Calculated properties

NiSi (space group Pmmn), ε_biax = +3.6% in the (001) plane, all other strains zero
functional: PET-OMAD-S (machine-learned potential)
energy relative to the unstrained cell: 31.91 meV/atom
mean in-plane stress, positive in tension: 11.48 GPa

Sb2STe2 (space group R3m), biaxial ε_∥ = +0.75%, (0001) plane
functional: PBE+D3(BJ)
energy relative to the unstrained cell: 0.796 meV/atom
mean in-plane stress, positive in tension: 0.594 GPa

rock salt HfN (space group Fm-3m), ε_biax = +3% in the (001) plane, all other strains zero
functional: MACE-MPA-0 (machine-learned potential)
energy relative to the unstrained cell: 38.77 meV/atom
mean in-plane stress, positive in tension: 16.22 GPa

Sc2InHf2N5 (space group R-3m), +2% uniaxial strain along [11-20], other dimensions held
functional: DFT (PBE)
energy relative to the unstrained cell: 5.232 meV/atom
uniaxial stress, positive in tension: 6.466 GPa

Ir2TlPb2 (space group P-3m1), +1.2% [0001] uniaxial strain
functional: PET-OMat-S (machine-learned potential)
energy relative to the unstrained cell: 0.318 meV/atom
uniaxial stress, positive in tension: 0.405 GPa

R8 Si, biaxial ε_∥ = +0.5%, (0001) plane
functional: SevenNet-0 (machine-learned potential)
energy relative to the unstrained cell: -18.25 meV/atom
mean in-plane stress, positive in tension: 1.510 GPa

GeSe, sheet, -1% biaxial strain in its plane
functional: DFT (PBE)
energy relative to the unstrained cell: 2.019 meV/atom
mean in-plane stress, positive in tension: -0.442 N/m

SnSi4C5 (space group P3m1), -3% [1-100] uniaxial strain
functional: PET-MAD-S 1.6 (machine-learned potential)
energy relative to the unstrained cell: 12.18 meV/atom
uniaxial stress, positive in tension: -11.50 GPa

NaCl-type SrO, -2% [001] uniaxial strain
functional: CHGNet 0.3.0 (machine-learned potential)
energy relative to the unstrained cell: 2.979 meV/atom
uniaxial stress, positive in tension: -2.839 GPa

alpha-LiAlO2, +2.4% [1-100] uniaxial strain
functional: CHGNet 0.3.0+D3(BJ) (machine-learned potential)
energy relative to the unstrained cell: 4.351 meV/atom
uniaxial stress, positive in tension: 7.201 GPa

PbZrO3 (space group Amm2), biaxial ε_∥ = -1%, (001) plane
functional: PET-MAD-S 1.6 (machine-learned potential)
energy relative to the unstrained cell: 2.526 meV/atom
mean in-plane stress, positive in tension: -2.796 GPa

Mg2AuAg (space group Fm-3m), +3% biaxial strain in the (111) plane
functional: revPBE
remark: doubtful
energy relative to the unstrained cell: 14.93 meV/atom

TaWGe2Si2 (space group C2/m), +1% biaxial strain in the (010) plane
functional: DFT (PBEsol)
energy relative to the unstrained cell: 3.037 meV/atom
mean in-plane stress, positive in tension: 3.481 GPa

MoP (space group P-6m2), uniaxial [11-20] strain of -3%, laterally clamped
functional: MACE-MPA-0 (machine-learned potential)
energy relative to the unstrained cell: 16.71 meV/atom
uniaxial stress, positive in tension: -12.56 GPa

rock salt ScN, +1.12% shear, axes [110] and [001]
functional: PET-OMat-S (machine-learned potential)
energy relative to the unstrained cell: 0.723 meV/atom
shear stress: 1.808 GPa

WMo3S8 (space group Imm2), ε_biax = -2.25% in the (010) plane, all other strains zero
functional: PBE+D3(BJ)
energy relative to the unstrained cell: 17.32 meV/atom
mean in-plane stress, positive in tension: -7.201 GPa

FeCoPtNi (space group Pmmm), biaxial ε_∥ = +1.2%, (010) plane
functional: PET-OMat-S (machine-learned potential)
energy relative to the unstrained cell: 2.331 meV/atom
mean in-plane stress, positive in tension: 2.478 GPa

MgZnO2 (space group Pmc21), +1.5% shear, axes [001] and [100]
functional: PET-MAD-S 1.6 (machine-learned potential)
energy relative to the unstrained cell: 0.433 meV/atom
shear stress: 0.731 GPa

V6GaGe (space group Pm-3), biaxial ε_∥ = +2%, (001) plane
functional: MACE-MPA-0 (machine-learned potential)
energy relative to the unstrained cell: 5.617 meV/atom
mean in-plane stress, positive in tension: 3.793 GPa

BaMnSb2 (space group I4/mmm), ε_biax = +2.4% in the (001) plane, all other strains zero
functional: MACE-MPA-0 (machine-learned potential)
remark: not the ground state
energy relative to the unstrained cell: 9.241 meV/atom
mean in-plane stress, positive in tension: 1.915 GPa

TaCoW2 (space group F-43m), biaxial ε_∥ = +2%, (001) plane
functional: EAM (force field)
remark: not the ground state
energy relative to the unstrained cell: 9.936 meV/atom
mean in-plane stress, positive in tension: 5.147 GPa

Si2GeSn (space group P-4m2), +1.6% [110] uniaxial strain
functional: GFN1-xTB (tight binding)
energy relative to the unstrained cell: 1.218 meV/atom
uniaxial stress, positive in tension: 1.035 GPa

HfZr3O8 (space group C222), biaxial ε_∥ = +1.5%, (100) plane
functional: DFT-LDA
energy relative to the unstrained cell: 3.201 meV/atom
mean in-plane stress, positive in tension: 2.609 GPa

CoAg2Cu2 (space group R3m), biaxial ε_∥ = +1.5%, (0001) plane
functional: r2SCAN meta-GGA
remark: doubtful
energy relative to the unstrained cell: 4.567 meV/atom

CdAuP3 (space group C2/m), -2% biaxial strain in the (010) plane
functional: SevenNet-0 (machine-learned potential)
energy relative to the unstrained cell: 3.177 meV/atom
mean in-plane stress, positive in tension: -1.282 GPa

rutile HfO2, uniaxial [100] strain of +3.6%, laterally clamped
functional: PET-OMAD-S+D3(BJ) (machine-learned potential)
energy relative to the unstrained cell: 12.74 meV/atom
uniaxial stress, positive in tension: 9.298 GPa

Ba2ZnTeO6 (space group Fm-3m), biaxial ε_∥ = -1%, (001) plane
functional: DFT (PBEsol)
energy relative to the unstrained cell: 1.466 meV/atom
mean in-plane stress, positive in tension: -1.677 GPa

MgScAlO4 (space group R3m), +1.6% [11-20] uniaxial strain
functional: rigid-ion Morse (force field)
energy relative to the unstrained cell: 1.491 meV/atom
uniaxial stress, positive in tension: 2.719 GPa

ZB GaAs, +3% [110] uniaxial strain
functional: DFT-LDA
energy relative to the unstrained cell: 6.883 meV/atom
uniaxial stress, positive in tension: 3.196 GPa

Ga3AlN4 (space group Cm), ε_biax = +3% in the (001) plane, all other strains zero
functional: PET-OMat-S+D3(BJ) (machine-learned potential)
energy relative to the unstrained cell: 25.97 meV/atom
mean in-plane stress, positive in tension: 11.51 GPa

BaSrTi2O6 (space group Pmm2), +1.6% uniaxial strain along [001]
functional: PET-MAD-S 1.6 (machine-learned potential)
energy relative to the unstrained cell: 1.739 meV/atom
uniaxial stress, positive in tension: 2.716 GPa

NdMn2Si2 (space group I4/mmm), +1.5% [110] uniaxial strain
functional: MACE-MPA-0 (machine-learned potential)
energy relative to the unstrained cell: 1.883 meV/atom
uniaxial stress, positive in tension: 2.377 GPa